First-principles data

binary-encounter-Bethe (BEB) theory on G0W0 levels//ωB97X-D3(BJ) gives gaseous CoCp(thf) (name: (cyclopentadienyl)(tetrahydrofuran)cobalt) (remark: not checked against measurements) a total ionisation cross section σ_ion for 8 eV electrons of 0.775 Å², a total ionisation cross section σ_ion for 10 eV electrons of 2.05 Å², a total ionisation cross section σ_ion for 12 eV electrons of 3.29 Å², a total ionisation cross section σ_ion for 15 eV electrons of 6.38 Å², a total ionisation cross section σ_ion for 20 eV electrons of 12.3 Å² and a total ionisation cross section σ_ion for 30 eV electrons of 21.3 Å².